At the r²SCAN+rVV10 level, pseudomorphic Rh on Ir(111) (remark: this method missed its lab check on wetting) shows a formation energy per atom of monolayer 1 relative to the unstrained bulk metal (negative = wetting) of -0.11 eV, a ΔE per atom for adding monolayer 2 from unstrained bulk metal of -0.01 eV, a ΔE per atom for adding monolayer 3 from unstrained bulk metal of 0.01 eV, a change in surface free energy from the first ML at 0 K, with the metal chemical potential set to the bulk metal of -0.29 J/m^2, a cohesive energy per atom of the first monolayer on the substrate, including film–substrate bonding, vs. free atoms (positive = bound) of 5.90 eV and an E_buried − E_overlayer per film atom, for the first monolayer under the top substrate layer of 0.06 eV.

According to a collision-limit estimate on r²SCAN-D4//PBE0-D3(BJ), the gas-phase reaction FeI2 → FeI + I (remark: not checked against measurements; a ground state's spin is unsure) has an upper bound on log10(k∞/s⁻¹) at 200 °C of -20.2, an upper bound on log10(k∞/s⁻¹) at 300 °C of -13.8 and an upper bound on log10(k∞/s⁻¹) at 400 °C of -9.3.

According to optB88-vdW//rev-vdW-DF2, the reaction C2H2* → CHC* + H* on Ni-terminated δ-Ni2Si(100) (axes b < a < c) (remark: the same calculation in rev-vdW-DF2 missed its lab check) has an activation energy from the adsorbed reactant of 1.15 eV and a transition-state energy relative to the gas-phase reactant of -0.82 eV.

According to DD-r²SCAN, S on O's site in α-quartz SiO2 (space group P3221) (net spin 1 μB at charge +1 and 0 μB at charge 0) (remark: such values missed their lab check) has a spectral width of the emission at T = 0 K (e⁻ capture, initial q = +1) of 0.67 eV and a photoluminescence linewidth at 0 K for recombination of a valence-band hole with the defect in charge state 0 of 0.66 eV.

According to r²SCAN + SOC + Boltzmann transport with a constant mean free path, D022 NbPd3 (space group I4/mmm) (r2SCAN structure) (remark: the same calculation in r2SCAN missed its lab check) has an ordinary low-field Hall coefficient RH for B ∥ a at 295 K (negative for electrons) of 0.572 ×10⁻¹⁰ m³/C, a low-field ordinary RH (295 K, H ∥ c) of 0.095 ×10⁻¹⁰ m³/C and a direction-averaged ordinary low-field Hall coefficient RH at 295 K (negative for electrons) of 0.413 ×10⁻¹⁰ m³/C.

At the DFT-LDA level, perovskite-type PrScO₃ (stress-free, space group Pnma, pseudocubic axes a ≤ b ≤ c, single domain at 0 K and fixed strain) shows a static κ along the a axis of 23.6, an εb(0) of 24.0 and a total (ionic + electronic) dielectric constant in the c direction of 24.0.

According to r²SCAN, a vacant Hf site in HfO₂ (hafnium oxide) (space group Pca2₁, orthorhombic) (net spin 0 μB at charge -2 and 1 μB at charge -3, in a metastable form at charge -2) (remark: a lower electronic state was found; one charge is never the lowest (negative U); such barriers missed their lab check, and real ones can be far lower) has a classical hole capture barrier at charge -3 from the configuration coordinate diagram of 0.14 eV.

At the binary-encounter-Bethe (BEB) theory on Hartree-Fock orbitals with an ωB97M-V threshold level, gaseous GeF4(py) (name: tetrafluoro(pyridine)germanium) (remark: not checked against measurements) shows a k_ion (Maxwellian electrons, kBT = 2 eV) of 1.2e-16 m³/s, a k_ion (Maxwellian electrons, kBT = 3 eV) of 1.3e-15 m³/s, a k_ion (Maxwellian electrons, kBT = 5 eV) of 1.1e-14 m³/s and a k_ion (Maxwellian electrons, kBT = 10 eV) of 7.8e-14 m³/s.

At the r²SCAN-D4//ωB97X-D3(BJ) level, the gas-phase dissociative ionization e⁻ + AsMe2 → AsMe⁺ + CH3 + 2 e⁻ (remark: not checked against measurements) shows a reaction threshold energy from thermochemistry at 0 K of 11.10 eV.

At the CCSD(T)//ωB97X-D3(BJ) level, the GeO + H⁻ channel of DEA to gaseous Ge(O)H (remark: not checked against measurements) shows a reaction threshold energy from thermochemistry at 0 K of -0.15 eV.

According to r²SCAN + Boltzmann transport, D022 Al3Ta (space group I4/mmm) (D022 structure) (remark: this method missed its lab check) has a phonon-limited electrical resistivity along a at 673 K of 49.8 μΩ-cm, a phonon-limited electrical resistivity along c at 673 K of 43.4 μΩ-cm and a ρph,avg at 673 K (average over directions) of 47.5 μΩ-cm.

According to r²SCAN, the 180° (110) domain wall of tetragonal BaTiO₃ (at -1.5% biaxial strain across the polar axis) (remark: not checked against measurements) has a DW energy of 26.9 mJ/m², a domain-wall sideways-motion barrier per unit area (entire wall advancing one step) of 86.1 mJ/m² and a polarization change across the domain wall of 97.2 μC/cm².

According to detailed balance with unit sticking on rev-vdW-DF2, MoO₂F₂ adsorbed on the Mo(111) surface (remark: this method missed its lab check on binding energies) has a log10 of the desorption rate constant in s⁻¹ at 200 °C of -39.4, a log10 of the desorption rate constant in s⁻¹ at 300 °C of -29.3 and a log10 of the desorption rate constant in s⁻¹ at 400 °C of -22.2.

At the r²SCAN+rVV10 level, the reaction O-H* + Hf(NEtMe)4 → O-Hf(NEtMe)3* + HNEtMe (Hf(NEtMe)4 = tetrakis(ethylmethylamido)hafnium) on hydroxylated monoclinic ZrO2(-111), with 4.5 bridging OH per nm² (1.33 nm² cell) (remark: not checked against measurements) shows a reaction energy from the separated reactants to the adsorbed products of -4.57 eV, a reaction energy between isolated reactants and isolated products of -3.14 eV and a reaction energy for desorption of the gaseous product of 1.43 eV.

According to ωB97M-V//ωB97X-D3(BJ), the gas-phase ion-pair formation e⁻ + Ru(MeCp)(NH2) → Ru(NH2)⁺ + MeCp⁻ + e⁻ (remark: not checked against measurements) has a reaction threshold energy from thermochemistry at 0 K of 10.08 eV.

According to G₀W₀@r²SCAN + r²SCAN relaxation energies, Cl on C's site in 3C-SiC (space group F-43m) (remark: not converged with the cell's size; not checked against measurements) has a trap level Et − Ev (+/2+) of 1.83 eV.